According to r2SCAN+rVV10, a free-standing (010) film of 6 cation layers cut from monoclinic (P21/c) Hf0.5Zr0.5O2 (Hf and Zr in alternate planes, with 1 × (O replaced by 2 Cl) on each face per 27 Å² cell) (remark: not checked against measurements; the k-mesh can miss a band edge) has a depth of the bulk conduction band minimum below the higher of the two surface vacuum levels of 4.30 eV and a depth of the bulk conduction band minimum below vacuum on the lower-vacuum-level side of 3.89 eV.
At the r2SCAN+rVV10 level, the reaction O-H* + Hf(NMe2)4 → O-Hf(NMe2)3* + HNMe2 (with further changes of bonds; Hf(NMe2)4 = tetrakis(dimethylamido)hafnium) on O-terminated TiN(111) with 1 ML O on the sites of the next N layer and H on 1/3 of the O atoms (0.93 nm² cell) (remark: other bonds change too) shows a d(Hf–O) of the new bond in the product of 2.14 Å.
At the DD-RSH-CAM level, the Fe interstitial in boron nitride (BN) in F-43m, #216 (remark: a lower state may be missing; less sure for a partly filled d or f shell; this method missed its lab check) shows a (2+/+) thermodynamic transition level above the valence band edge of 2.84 eV, a (2+/+) thermodynamic transition level below the conduction band edge of 3.70 eV, a (+/0) thermodynamic transition level above the valence band edge of 4.11 eV, a (+/0) thermodynamic transition level below the conduction band edge of 2.43 eV, a (0/-) thermodynamic transition level above the valence band edge of 5.97 eV and a (0/-) thermodynamic transition level below the conduction band edge of 0.58 eV.
According to r2SCAN+rVV10 on rev-vdW-DF2 geometries, an ordered monolayer of the amine C4H11N (R-NH2 → RNH2*, R = butyl) on clean Mo(110) single-crystal surface (4.77 molecules per nm², 1 per cell) (remark: not checked against measurements) has an average reaction energy per adsorbate (uncoated surface and gas as reference, negative = favourable) of -1.35 eV and a substrate workfunction (WF) before SAM deposition of 4.76 eV.
At the ωB97M(2)//PBE0-D3(BJ) level, the gas-phase reaction ScMe3 + H2O → ScMe2(OH) + CH4 (remark: not checked against measurements; the reactants first form a complex; the barrier from the reactants' complex may be much higher) shows an enthalpy of activation at 298 K (one step, relative to separated reactants) of -94.0 kJ/mol.
At the ωB97M-V/SMD//B3LYP-D4 level, Ge–Si bond cleavage by aqueous HF2⁻ in Ge(OSiH3)3-SiH3 (a cluster model of SiGe beneath its native oxide) (3 further explicit waters, etchant at 1 mol/L, associative path) (remark: this method missed its lab check; the change with temperature is unreliable; B3LYP-D4 and ωB97M-V disagree, so the saddle may be misplaced; ωB97M-V's barriers for Ge and SiGe are far above those from measured etch rates) shows a Gibbs energy of activation at 80 °C taken as the largest increase from the reactants or any preceding minimum of 176.4 kJ/mol and a lg(k/s⁻¹) per bond from Eyring theory at 80 °C and c(etchant) = 1 mol/L of -13.2.
At the DFT-PBEsol level, w-Al0.67Sc0.33N:(Be,O) with Be substituting 8.33% of cations and O substituting 8.33% of anions (stress-free, one quasi-random Al28Sc16Be4N44O4 cell) (remark: the same calculation in r2SCAN+rVV10 missed its lab check) shows an electronic dielectric constant in the basal plane of 5.25 and an ε_zz^∞ (z ∥ c) of 5.62.
At the ωB97M-V//PBE0-D3(BJ) level, the gas-phase reaction [PbH2]2 → 2 PbH2 (remark: not checked against measurements) shows a dissociation enthalpy at 298 K of 128.3 kJ/mol, a reaction free energy at 298 K and 1 bar of 84 kJ/mol, a reaction free energy at 500 K and 1 bar of 54 kJ/mol and a reaction free energy at 700 K and 1 bar of 24 kJ/mol.
According to r2SCAN-D4//ωB97X-D3(BJ) (ωB97X-V for some structures), the reactant complex of the gas-phase oxidative addition Ru(PhEt) + CH3OH → RuH(CH3O)(PhEt) (triplet; PhEt: ethylbenzene) (remark: not checked against measurements) has a relative enthalpy at 298 K (vs. separated reactants) of -71.4 kJ/mol.
According to a collision-limit estimate on r2SCAN-D4//PBE0-D3(BJ), the gas-phase reaction HfCp(OtBu)3 → HfCp(OtBu)2 + OtBu (remark: not checked against measurements) has a log10 of an upper bound on the high-pressure rate constant in s⁻¹ at 200 °C of -29.7, a log10 of an upper bound on the high-pressure rate constant in s⁻¹ at 300 °C of -20.9 and a log10 of an upper bound on the high-pressure rate constant in s⁻¹ at 400 °C of -14.8.
At the DFT-r2SCAN level, Ge-site Ag in tetragonal germanium dioxide (in its lowest form at each charge) (remark: not checked against measurements) shows a relaxation volume in charge state -1 with the Fermi level at the valence band maximum of 10.2 Å3 and a defect relaxation volume in charge state -1 at E_F = E_CBM of 1.9 Å3.
According to DFT-r2SCAN, an In atom (bonded to 6 O; 2.57 Å from the defect) at an O vacancy holding two H (charge +2; as one H on metal and a hydroxyl; the missing O was bonded to 3 In; nearest metals In at 2.1 Å, In at 2.1 Å, In at 2.3 Å, In at 3.4 Å and In at 3.6 Å) in amorphous In-Zn mixed oxide with a molar In-to-Zn ratio of 5:1 (remark: not checked against measurements; a learned potential made the glass; includes a lasting rearrangement of the glass; without the cell's charged background, about 0.2 eV higher per unit of positive charge; with the core hole its sign may differ) has an In 1s binding energy shift in the initial-state approximation, relative to the In mean in the pristine film of -0.42 eV and an In 1s BE shift (initial state only, same atom, defective minus pristine) of -0.04 eV.